InAlTe3 (Cc) was studied in r2SCAN, where its bulk modulus equals 23 GPa.

BaPd2Ge (Pmmn, #59) was studied in r2SCAN+rVV10, where its density equals 7.58 g/cm³, its energy above competing phases equals 29 meV/atom, its cohesive energy equals 4.50 eV/atom and its states at Fermi level equals 0.40 per eV per atom.

AsSe2 (C2, #5) was studied in strained cells' stresses (r2SCAN+rVV10), where its longitudinal modulus, as AMSET was given it equals 32 GPa.

Within r2SCAN, SrZnGa (Imm2) is found to have a spin polarisation of the current, negative for the minority spin of 0.00 %, a lowest plasma frequency of any direction of 3.02 eV, a highest plasma frequency of any direction of 3.76 eV, a resistivity times mean free path of 24.1 10⁻¹⁶ Ω m², a resistivity times mean free path, along the best axis of 21.3 10⁻¹⁶ Ω m² and a resistivity times mean free path, along the worst axis of 26.3 10⁻¹⁶ Ω m².

Hf3Si2 (P4/mbm) was studied in r2SCAN+rVV10, where its shear modulus equals 106 GPa and its Young's modulus equals 259 GPa.

Within HSEsol, ZnBeO2 (Pna21) is found to have a calculated band gap of 4.81 eV.

orthorhombic yttrium pentaphosphate was studied in Boltzmann equation in r2SCAN, where its share of the lattice thermal conductivity that is tunnelling between modes at 300 K by the Boltzmann equation in r2SCAN equals 26.87 % and its mean width of the phonons, as a share of their frequency, at 300 K by the Boltzmann equation in r2SCAN equals 2.20 %.

Zr2PS2 (R-3m, #166) was studied in r2SCAN, where its shear modulus equals 24 GPa and its Young's modulus equals 58 GPa.